With r2SCAN, we obtain for the (110) Co$_{2}$P surface (No. 225) a ΔE$_{ads}$ of undissociated H$_{2}$O at the r²SCAN level of -0.58 eV.
With r2SCAN, we obtain for the (001) Sc$_{2}$Rh$_{3}$Cd$_{2}$ surface (No. 139) a ΔE$_{ads}$ of undissociated H$_{2}$O at the r²SCAN level of -0.25 eV.
Calculations on the (001) Ta$_{2}$RuAu surface (No. 123) with r2SCAN yield a ΔE$_{ads}$ of undissociated H$_{2}$O at the r²SCAN level of -1.15 eV.
Calculations on the (0001) Nb$_{2}$AuC surface (No. 166) with r2SCAN yield a ΔE$_{ads}$ of undissociated H$_{2}$O at the r²SCAN level of -0.27 eV.
With r2SCAN, we obtain for the (0001) In$_{3}$Zr$_{6}$N$_{4}$ surface (No. 187) a ΔE$_{ads}$ of undissociated H$_{2}$O at the r²SCAN level of -0.29 eV.
With r2SCAN, we obtain for the (10-11) surface of Ni3S2 (R32) a ΔE$_{ads}$ of undissociated H$_{2}$O at the r²SCAN level of -0.60 eV.
With r2SCAN, we obtain for the (111) surface of Ni3Si (Pm-3m) a ΔE$_{ads}$ of undissociated H$_{2}$O at the r²SCAN level of -0.45 eV.
With r2SCAN, we obtain for the (011) surface of LiMgMnIn12Ga2As16 (C2) a ΔE$_{ads}$ of undissociated H$_{2}$O at the r²SCAN level of -1.15 eV.